Simulation summary

CsZn2 (space group Imma), using the CsHg2 cell parameters by DFT-PBEsol -> density of states within about 0.2 eV of the Fermi level 0.546 states/eV per atom
NbCuNi6 (space group Cmmm), -2% biaxial strain in the (001) plane by HSE12 -> density of states within about 0.2 eV of the Fermi level 0.275 states/eV per atom, energy relative to the unstrained cell 9.606 meV/atom, mean in-plane stress, positive in tension -6.660 GPa
Hf4CuZn (space group P4/mmm) by DFT (LDA) -> density of states within about 0.2 eV of the Fermi level 0.755 states/eV per atom
Ti5Al2 (space group C2/m), pressure: 12 GPa by hybrid DFT (HSE06) -> density of states within about 0.2 eV of the Fermi level 0.551 states/eV per atom
ScRuNiIn (space group F-43m) by hybrid DFT (HSE06) -> density of states within about 0.2 eV of the Fermi level 0.238 states/eV per atom, mean Fermi velocity 4.475 10⁵ m/s, shear modulus (Hill average) 74.35 GPa, Young's modulus (Hill average) 191.7 GPa, elastic constant C11 228.1 GPa, elastic constant C12 113.1 GPa
TiRhGe (space group P-62m) by DFT (r2SCAN) -> density of states within about 0.2 eV of the Fermi level 0.811 states/eV per atom
MgHfCoGa (space group F-43m), using the MgHfRhGa cell parameters by DFT (LDA) -> density of states within about 0.2 eV of the Fermi level 0.643 states/eV per atom, mean Fermi velocity 3.069 10⁵ m/s, largest spin moment on one atom 0.000 μB
PtPd (space group I4_1/amd) by TPSS -> density of states within about 0.2 eV of the Fermi level 1.936 states/eV per atom, mean Fermi velocity 2.832 10⁵ m/s, energy relative to the CuPt type structure 14.14 meV/atom
Li2AuCu3 (space group P4/mmm) by hybrid DFT (HSE06) -> density of states within about 0.2 eV of the Fermi level 0.205 states/eV per atom
Sr2Cd3O5 (space group Cmmm) by r2SCAN+rVV10 -> density of states within about 0.2 eV of the Fermi level 0.100 states/eV per atom
Mg3Ir2Cu (space group Cmmm) by DFT (LDA) -> density of states within about 0.2 eV of the Fermi level 0.240 states/eV per atom
Pt8Sn (space group I4/mmm) by AM05 -> density of states within about 0.2 eV of the Fermi level 1.011 states/eV per atom
Sn5GeSi3C (space group Cm), -4.5% biaxial strain in the (001) plane by SOGGA -> density of states within about 0.2 eV of the Fermi level 0.112 states/eV per atom, energy relative to the unstrained cell 36.84 meV/atom, mean in-plane stress, positive in tension -5.367 GPa
WPt2 (space group I4/mmm), using the TaPt2 cell parameters by DFT-PBEsol -> density of states within about 0.2 eV of the Fermi level 0.611 states/eV per atom, mean Fermi velocity 2.192 10⁵ m/s
TiTaSnSe6 (space group P3m1) by DFT (r2SCAN) -> density of states within about 0.2 eV of the Fermi level 0.329 states/eV per atom
ZrPtS3Te (space group P3m1), -0.5% biaxial strain in the (0001) plane by DFT (LDA) -> density of states within about 0.2 eV of the Fermi level 0.244 states/eV per atom, energy relative to the unstrained cell 0.589 meV/atom, mean in-plane stress, positive in tension -0.751 GPa
Ti6O (space group P-31m) by TPSS -> density of states within about 0.2 eV of the Fermi level 0.733 states/eV per atom
SrMgPt2Al (space group I-4m2), using the CaMgPt2Al cell parameters by DFT (LDA) -> density of states within about 0.2 eV of the Fermi level 0.376 states/eV per atom
InGa2Bi3 (space group I-4m2) by revTPSS -> density of states within about 0.2 eV of the Fermi level 0.120 states/eV per atom
Y2Co2Te (space group P-6m2) by DFT (r2SCAN) -> density of states within about 0.2 eV of the Fermi level 0.465 states/eV per atom, spin polarisation near the Fermi level 42.81 %, largest spin moment on one atom 1.688 μB
Zr3S3Se2Te (space group P3m1), -1.6% biaxial strain in the (0001) plane by DFT (LDA) -> density of states within about 0.2 eV of the Fermi level 0.217 states/eV per atom, energy relative to the unstrained cell 5.747 meV/atom, mean in-plane stress, positive in tension -2.450 GPa
V5Si (space group Cmmm), at 1.5 GPa by DFT (LDA) -> density of states within about 0.2 eV of the Fermi level 0.997 states/eV per atom
CaAu2Si2 (space group I4/mmm), using the CaAu2Ge2 cell parameters by HISS -> density of states within about 0.2 eV of the Fermi level 0.246 states/eV per atom
MgHfFe4 (space group F-43m) by DFT (LDA) -> density of states within about 0.2 eV of the Fermi level 0.881 states/eV per atom, spin polarisation near the Fermi level 13.44 %, largest spin moment on one atom 1.557 μB
chromium monoboride (CrB) (space group Cmcm), applied [001]–[010] shear of +2.25% by DFT-PBEsol -> density of states within about 0.2 eV of the Fermi level 0.665 states/eV per atom, mean Fermi velocity 3.415 10⁵ m/s, energy relative to the unstrained cell 3.055 meV/atom, shear stress 5.364 GPa
Sn7Ge (space group Cm), at 4 GPa by hybrid DFT (HSE06) -> density of states within about 0.2 eV of the Fermi level 0.023 states/eV per atom
Ba2Cu3S5 (space group Cmmm), under biaxial strain of +3% in the (001) plane by optB86b-vdW -> density of states within about 0.2 eV of the Fermi level 0.396 states/eV per atom
WMo3 (space group Cmmm) by GAM -> density of states within about 0.2 eV of the Fermi level 0.542 states/eV per atom, mean Fermi velocity 6.820 10⁵ m/s, Drude plasma energy (mean over directions) 7.385 eV, resistivity times mean free path, ρλ (mean over directions) 7.487 10⁻¹⁶ Ω m²
FeB-type hafnium monosilicide, applied [010]–[100] shear of +3.38% by r2SCAN+SOC -> density of states within about 0.2 eV of the Fermi level 0.189 states/eV per atom, energy relative to the unstrained cell 9.270 meV/atom, shear stress 5.205 GPa
3R-niobium diselenide, under biaxial strain of -0.5% in the (0001) plane by GFN1-xTB (tight binding) (remark: doubtful: it relaxed to a cell whose proportions differ from the given one's by over 8%) -> density of states within about 0.2 eV of the Fermi level 1.482 states/eV per atom, mean Fermi velocity 1.254 10⁵ m/s, energy relative to the unstrained cell 0.127 meV/atom, mean in-plane stress, positive in tension -0.489 GPa
CrGa2S4 (space group P-3m1), +1.5% biaxial (0001) strain at constant perpendicular cell length by DFT (r2SCAN) -> density of states within about 0.2 eV of the Fermi level 0.514 states/eV per atom, spin polarisation near the Fermi level 77.78 %, largest spin moment on one atom 3.662 μB
PbGe (space group P3m1) by DFT-PBEsol -> density of states within about 0.2 eV of the Fermi level 0.195 states/eV per atom